Computed values

r²SCAN + harmonic transition-state theory predicts that a Ga dangling bond (backed by three N) near the interface of SiO2 on the polar faces of GaN (0.7 Å into the GaN from interface 1, the Ga face, (0001), of GaN against SiO2, total charge 0, reaction: Ga• + NH3 → Ga-NH2 + H) (remark: one path at one site in one model; the released atom ends up bonded, not free; only one step of a longer route, starting from an intermediate; only H's modes are counted, with one too many at the saddle; no tunnelling; not checked against measurements) has a kinetic isotope effect on the reverse rate, hydrogen over deuterium (at 125 °C) of 1.3 and a kinetic isotope effect on the reverse rate, hydrogen over deuterium (at 400 °C) of 1.1.

r²SCAN + harmonic transition-state theory predicts that V_O near the interface of orthorhombic Hf0.5Zr0.5O2 with its (100) face on amorphous SiO2 (3.0 Å into the orthorhombic Hf0.5Zr0.5O2 from interface 1, total charge +2, reaction: H in the O vacancy + H on a nearby anion → the vacancy + H2) (remark: one path at one site in one model; only H's modes are counted; no tunnelling; not checked against measurements) has a kinetic isotope effect on the reverse rate, hydrogen over deuterium (at 125 °C) of 2.6 and a kinetic isotope effect on the reverse rate, hydrogen over deuterium (at 400 °C) of 2.1.

r²SCAN + harmonic transition-state theory predicts that vacant O site near the boundary between Al2SiO5 and GaN(0001) (0.8 Å into the amorphous Al2SiO5 from interface 1, the Ga face, (0001), of GaN against Al2SiO5, total charge +2, reaction: H in the O vacancy + H on a nearby anion → the vacancy + H2) (remark: one path at one site in one model; only H's modes are counted; no tunnelling; not checked against measurements) has a kinetic isotope effect on the reverse rate, hydrogen over deuterium (at 125 °C) of 3.1 and a kinetic isotope effect on the reverse rate, hydrogen over deuterium (at 400 °C) of 2.4.

r²SCAN + harmonic transition-state theory gives a Ga dangling bond (backed by three N) near the interface of SiO2 on the polar faces of Al0.25Ga0.75N (0.6 Å into the Al0.25Ga0.75N from interface 1, the metal face, (0001), of Al0.25Ga0.75N against SiO2, total charge 0, reaction: among the atoms of Ga• + HCl, a step that breaks Ga-Cl, Ga-H, Ga-O and Cl-H and forms Al-Cl and O-H) (remark: one path at one site in one model; a more direct path may be much lower; may include a change elsewhere in the stack; only H's modes are counted, with one too many at the saddle; no tunnelling; not checked against measurements) a kinetic isotope effect on the reverse rate, hydrogen over deuterium (at 125 °C) of 3.4 and a kinetic isotope effect on the reverse rate, hydrogen over deuterium (at 400 °C) of 1.9.